Computed values

crystal	space group	system	theory	remark	result
amorphous SiO2 with a monoclinic HfO2(001) overlayer	-	interstitial H (charge -1; 3.1 Å into the amorphous SiO2 from the interface; nearest its centre are H at 0.0 Å, Si at 1.5 Å and O at 2.5 Å) in a stack	PBEsol on HSE06 geometries	atoms' shifts narrowly missed their lab check; one small model of the interface	defect-induced Si 2p core-level binding energy shift (initial-state approximation, single atom at 3.8 Å from the defect centre, lower-valued of 2 groups there) -0.18 eV; defect-induced chemical shift of the silicon 2p binding energy (initial state, one atom, higher-valued of 2 environments at 3.8 Å from the defect centre) -0.12 eV
monoclinic ZrO2	P21/c	F on O's site next to Sc on Zr's site, charge 0, on the O site with 3 Zr at 2.05 to 2.16 Å	r2SCAN	-	q_Bader(O) averaged over 2 atoms 3.2 Å from the defect center -1.33 e; Q_O (Bader, single atom at r = 3.3 Å from the defect centre) -1.36 e; Q_O (Bader, single atom at r = 3.5 Å from the defect centre) -1.36 e; q_Bader(O) averaged over 2 atoms 3.6 Å from the defect center -1.31 e; Q_O (Bader, single atom at r = 3.7 Å from the defect centre) -1.36 e; Q_O (Bader, single atom at r = 4.8 Å from the defect centre) -1.35 e
amorphous Ga2O3	-	Ga atom (bonded to 5 O; to 4 O without the defect; 3.20 Å from the defect) at an O vacancy (charge +2; the missing O was bonded to 3 Ga; nearest metals Ga at 1.9 Å, Ga at 2.4 Å, Ga at 2.7 Å, Ga at 3.0 Å and Ga at 3.2 Å)	HSE06 on r²SCAN geometries	such values missed their lab check; a learned potential made the glass	⁷¹Ga quadrupolar coupling constant C_Q -16.6 MHz
non-crystalline GaF3	-	reaction Ga(PMe3)* + 3 F* → Ga vacancy + GaF3(PMe3)(g) at a top Ga atom (originally bonded to 5 F), 1.39 nm² cell	r²SCAN+rVV10	not checked against measurements; a state may be metastable; one site of one small amorphous model	desorption energy of the volatile etch product 3.18 eV
As substituting for Si close to the interface of SiO2 with the polar 4H-SiC surfaces	-	2.5 Å into the amorphous SiO2 from interface 2, the C face, (000-1), of 4H-SiC against SiO2, at a site bonded to 1 C + 3 O, Fermi level at the VBM of 4H-SiC, against grey As and Si	HISS	one site in one model; its depth differs with its charge; not checked against measurements	formation energy (q = +1) 3.68 eV
clean cubic TaN(100) in a distorted geometry	-	Cl atom (bonded to W, and to Ta of the surface; Cl-W 2.51 Å, Cl-surface Ta 2.46 Å; one of 2 alike) of intact adsorbed WCl5, coverage 0.65 per nm²	r²SCAN ΔSCF on r²SCAN+rVV10 geometries	not checked against measurements; the thin slab distorts; the surface is metastable, as it has a lower form; the slab is probably too thin, so it may be 0.4 eV off	BE(Cl 2p3/2) + Φ(adsorbate-free surface) − BE(Cl 2p3/2, Cl bonded to H in HCl gas) -4.90 eV; Cl 2p3/2 BE shift, initial-state part (adsorbate-free surface WF added, reference: Cl bonded to H in gas-phase HCl) -1.07 eV; Cl 2p3/2 BE shift due to final-state effects, referenced to Cl bound to H in HCl vapor (WF of the adsorbate-free surface added to the BE) -3.83 eV
a-In-Zn-O (cation ratio In:Zn = 1:5)	-	O atom (bonded to 1 In and 3 Zn; 3.33 Å from the defect) at an O vacancy (charge +2; the missing O was bonded to 4 Zn; nearest metals Zn at 2.1 Å, Zn at 2.4 Å, Zn at 2.5 Å, Zn at 3.1 Å and Zn at 3.2 Å)	HSE06 on r²SCAN geometries	such values missed their lab check; a learned potential made the glass; includes a lasting rearrangement of the glass	¹⁷O NMR quadrupolar coupling parameter C_Q 1.46 MHz
ordered Hf0.5Zr0.5O2	Pc	S_O defect, polar orthorhombic phase, Hf and Zr in alternate (001) planes, charge +3, spin 1/2, on the O site with 2 Hf and 1 Zr at a mean 2.11 Å, about C1 symmetry, nucleus: O with 2 Hf at 2.11 to 2.43 Å and 2 Zr at 2.24 to 2.27 Å, 2.54 Å from the atom with the most spin	PBEsol on HSE06 geometries	this charge is never the stable one	¹⁷O isotropic hyperfine coupling constant -6.25 MHz; ¹⁷O anisotropic hfi parameter (A∥ − a)/2 -4.49 MHz; nuclear quadrupole coupling constant of ¹⁷O -1.25 MHz; integrated spin magnetization in the atom's Voronoi volume 0.028 electrons
Si2W	I4/mmm	unsupported (110) film with a thickness of 1.14 nm, made, 5 atomic layers, with 5.6 N atoms/nm² adsorbed in an ordered layer on the top face	r2SCAN	not checked against measurements	adsorption energy per N atom relative to ½ N2 (negative = bound, no ZPE) -0.48 eV
fluorinated anatase TiO2(101), with 10.3 F per nm²	-	reaction Ti* + 4 F* + H2(g) → Ti vacancy + TiHF3(g) + HF(g) at a top Ti atom (originally bonded to 4 O and 2 F), 1.16 nm² cell	HSE06-D3(BJ)//r²SCAN+rVV10	r2SCAN+rVV10 missed its lab check on which materials etch	ΔE_rxn per atom removed (overall reaction) 5.44 eV
bilayer of GaSe-type Ga2SeTe (Te-Ga-Ga-Se from the bottom) on ZrSe2 in AbC BaaB stacking	-	sites lettered from the bottom, anions in capitals, strained to a common lattice	HSE06 on r²SCAN+rVV10 geometries	not checked against measurements	calculated E_gap 0.37 eV
a Ga vacancy near the interface of pseudomorphic Al0.5Ga0.5N on GaN(0001)	-	1.0 Å into the GaN from interface 1, the Ga face, (0001), of GaN against Al0.5Ga0.5N, at a site bonded to 4 N	r2SCAN	one site in one model; a metastable level in HSE06; the defect moves or rebonds away from this site; includes a wider rearrangement of the stack; the same calculation in HSE06 missed its lab check	(+3/+2) charge transition level above the VBM of GaN 0.34 eV
B2Ti	P6/mmm	Au_B defect, rich limits set by the pure elements or spontaneous vacancies, ignoring other compounds	optB86b-vdW on r²SCAN geometries	not checked against measurements; may not be converged with the cell's size	defect formation energy of dissolved Au, Ti-rich chemical potentials, bulk Au reference 5.16 eV; defect formation energy of dissolved Au, B-rich chemical potentials, bulk Au reference 6.81 eV
single In adatom at a close-packed step of Mo(110)	-	-	transition-state theory on RPBE with r²SCAN+rVV10's prefactor	the same calculation in r2SCAN+rVV10 missed its lab check on barriers	Γ_hop per path on the terrace at 25 °C 1.2e+09 s⁻¹; Γ_hop per path on the terrace at 100 °C 5.4e+09 s⁻¹; Γ_hop per path on the terrace at 250 °C 2.9e+10 s⁻¹; Γ_hop per path on the terrace at 400 °C 7.3e+10 s⁻¹
surface reaction MoI4_ad → MoI3_ad + I_ad on Si-terminated Mo3Si(110) in the presence of 14.8 coadsorbed H per nm²	-	1.35 nm² cell	harmonic transition-state theory on RPBE//rev-vdW-DF2	the layer rearranges into a higher form than its reference, and a lower one may exist; may be too fast, as any rise to the separated fragments isn't counted	log10 of the reactive uptake coefficient at 300 °C, excluding site blocking by the layer -1.9
CaO	Fm-3m	in shear on (111) along [11-2], other stresses relaxed	RPBE	past the first instability in r2SCAN	Cauchy shear stress at 21% shear strain 12.4 GPa; Cauchy shear stress at 24.5% shear strain 13.7 GPa; Cauchy shear stress at 28% shear strain 14.7 GPa; Cauchy shear stress at 31.5% shear strain 15.4 GPa; Cauchy shear stress at 35% shear strain 15.9 GPa; Cauchy shear stress at 38.5% shear strain 16.1 GPa